Simulation summary

- quartz (SiO2) (space group P3_221), Cu–Al complex (Cu_i–Al_Si), charge +1, spin 1/2, about C1 symmetry, nucleus: O with 1 Si at 1.64 Å, 1 Al at 1.81 Å and 1 Cu at 1.86 Å, 1.86 Å from the atom with the most spin: HSE06 p contribution to the site's PAW-sphere spin magnetisation 0.061 electrons